DFT results

Calculations on Ba4Cu3ScO9 (space group Pm-3n) with DFT (r2SCAN) yield a real part ε1 of the complex permittivity for 633 nm light of 2.5 and a dielectric loss factor ε″ at 633 nm wavelength of 1.4.